KAuTe (P6₃/mmc)
functional: hybrid DFT (HSE06)
energy of formation: -0.75 eV per atom

ordered Rb₀.₅Na₀.₅SnSb (P3m1)
functional: r2SCAN+rVV10
energy of formation: -0.37 eV per atom

CsAu (P63/mmc)
functional: r2SCAN+rVV10
energy of formation: -0.32 eV per atom

TlCuHfS₃ (Pnma)
functional: DFT (r2SCAN)
energy of formation: -1.14 eV per atom

SbBr4 (Fd-3m)
functional: r2SCAN+rVV10
energy of formation: -0.41 eV per atom

Ta₂Zn₃Al₁₄Ge (R-3m)
functional: DFT (r2SCAN)
energy of formation: -0.01 eV per atom

Li₂CuO₃ (C2/m)
functional: DFT (r2SCAN)
energy of formation: -1.31 eV per atom

AgHg₂AlTe₄ (I-42m)
functional: r2SCAN+rVV10
energy of formation: -0.28 eV per atom

Zr₃NbN₄ (C2/m)
functional: DFT (r2SCAN)
energy of formation: -1.74 eV per atom

Y₈Pt₈O₂₇ (Cm)
functional: DFT (r2SCAN)
energy of formation: -2.23 eV per atom

PbLa2Te4 (I-42d)
functional: optB86b-vdW
energy of formation: -1.26 eV per atom

CaYTe₂ (P4/nmm)
functional: DFT (r2SCAN)
energy of formation: -1.72 eV per atom

VOF3 (P-421m)
functional: r2SCAN+U+rVV10
energy of formation: -2.69 eV per atom

Ni₂In₃SnO₈ (C2/m)
functional: DFT (r2SCAN)
energy of formation: -1.54 eV per atom

Tl₃TeO₆ (R3)
functional: DFT (r2SCAN)
energy of formation: -0.84 eV per atom

Nd2Zn6PbGe2 (Amm2)
functional: DFT (r2SCAN)
energy of formation: -0.39 eV per atom